Computed values

With r2SCAN+U, we obtain for orthorhombic Ga$_2$NiO$_4$ (space group Imma) a formation energy of -1.9 eV per atom.
With r²SCAN, we obtain for the (31$\bar{1}$) surface of monoclinic Cu$_3$Pd$_4$ (space group C2/m) a surface energy of 1.5 J/m².
Calculations on the (130) surface of orthorhombic ZnNdCsTe$_3$ (space group Cmcm) with r2SCAN+rVV10 yield a surface energy of 0.3 J/m².
Calculations on orthorhombic Cu$_2$SrO$_3$ (space group Cmmm) with Boltzmann equation in r2SCAN+U yield a share of the lattice thermal conductivity that is tunnelling between modes at 300 K by the Boltzmann equation in r2SCAN+U of 3.54 % and a mean width of the phonons, as a share of their frequency, in r2SCAN+U at 300 K of 2.3 %.
Calculations on thortveitite-type Ca2As2O7 (space group C2/m) with HSE06 yield a computed least direct gap of 5.76 eV, a computed band gap with spin-orbit coupling of 5.76 eV, a density of 3.56 g/cm³ and an energy above competing phases of -17 meV/atom.
With r²SCAN, we obtain for monoclinic Ta$_2$Zr$_3$C$_5$ (space group C2/m) a formation energy of -0.9 eV per atom.
Calculations on Ta2Ru6B (space group Fm-3m) with PBEsol with the coupling to phonons yield a Sommerfeld coefficient γ of 24.23 mJ/(mol K²).
With r2SCAN with independent particles and HSE06's gap, at 589 nm, we obtain for monoclinic Ti$_4$Bi$_2$O$_{11}$ (space group C2/m) a birefringence at 589 nm, if that lies below the direct gap of 0.130 and a refractive index at 589 nm, if that lies below the direct gap of 2.44.